Hf2CAs (space group P63/mmc), on the lattice of Hf2CSb
functional: DFT-r2SCAN
density of states N(E) averaged over approximately E_F ± 0.2 eV: 0.571 states/eV per atom
G_VRH: 55.65 GPa
VRH Young's modulus: 142.1 GPa
elastic stiffness coefficient c11: 180.2 GPa
elastic stiffness coefficient c12: 88.44 GPa
elastic stiffness coefficient c13: 72.21 GPa